an O vacancy with added 2 F near the interface of Al2O3 on GaN(0001), 1.1 Å into the amorphous Al2O3 from interface 2, the N face, (000-1), of GaN against Al2O3
functional: r2SCAN meta-GGA
remark: one site in one model; shallow levels aren't counted
stable charge across the gap of GaN: 0.00 e